{"compound": "cubic diamond (C)", "system": "arsenic-carbon pair (As_C–C_i), charge +2, spin 1/2, about Cs symmetry, nucleus: As with 4 C at 1.78 to 1.82 Å, part of the defect, 2.35 Å from the atom with the most spin", "method": "PBEsol on HSE06 geometries", "quadrupole coupling eQVzz/h of ⁷⁵As [MHz]": 39.9, "net spin on the atom (in its Voronoi cell) [electrons]": 0.025}
{"compound": "zinc-blende GaAs", "space_group": "F-43m", "system": "vanadium (V, which isn't a vacancy) on Ga's site, charge 0, spin 1, about Td symmetry, nucleus: As with 3 Ga at 2.45 to 2.46 Å and 1 V at 2.47 Å, 2.47 Å from the atom with the most spin, mean of 4 alike", "method": "DD-PBE0 on HSE06 geometries", "quadrupole coupling eQVzz/h of ⁷⁵As [MHz]": -75.4, "net spin on the atom (in its Voronoi cell) [electrons]": -0.040}